{"compound": "NaO8V3", "space_group": "P21/m, No. 11", "system": "substitutional Hf on the vanadium site (5-fold site), 16.7% Hf doping", "method": "DFT (PBE)", "remark": "doubtful: the moment doesn't fit the electron count, so bands are partly filled on this k-mesh", "cell spin magnetic moment [μB]": 0.557, "maximum site-projected spin moment [μB]": 0.538}
{"compound": "Hf2MnCo", "space_group": "P4/mmm", "system": "(110) surface, 8.8 Å film", "method": "DFT (PBE)", "remark": "doubtful", "DOS near E_F (about ±0.2 eV) [states/eV per atom]": 1.213}